DFT results

| Compound | Symmetry | Functional | Mean electron mass [m_e] |
|---|---|---|---|
| K2MgGeS4 | C2 | DFT-r2SCAN | 1.44 |